First-principles data

TiRuO<sub>4</sub> (space group P2<sub>1</sub>/c) / r²SCAN+U / cell volume per atom: 10.6 Å³ per atom